First-principles data

- A15 Nb₃Pt: PBEsol lattice constant a 5.127 Å; vs experimental value: a = 5.153 Å
- ordered Hg₀.₅Zn₀.₅Te (R3m), Au_Zn, 1 in 7: r²SCAN lattice constant a 4.464 Å, lattice constant c 22.17 Å, mean distance from the doped site to its 4 nearest neighbours 2.737 Å, change in volume per atom -0.042 %
- VTaC2 (P4/mmm): PBEsol lattice constant a 3.053 Å, lattice constant c 4.301 Å, density 10.60 g/cm³, mean distance to the nearest neighbour 2.150 Å, shortest distance between two atoms 2.150 Å
- Hf₃S₄Se₂ (P3̄m1), As_Se, 1 in 8: PBE+D3(BJ) lattice constant a 3.627 Å, lattice constant c 17.63 Å, mean distance from the doped site to its 3 nearest neighbours 2.714 Å, change in volume per atom -0.606 %